DFT results

Compound	Space group	System	Theory	Result
manganese arsenide (Mn3As2)	C2/m	-	PBEsol	average distance between Mn and its 8 nearest neighbours 2.504 Å
CoAl	-	(110) film, about 8 Å thick, with Pt for the outermost Al	PBE	DOS within ~0.2 eV of E_F 1.234 states/eV per atom; electron spin polarization in an energy window around E_F -63.43 %; maximum site-projected spin moment 1.775 μB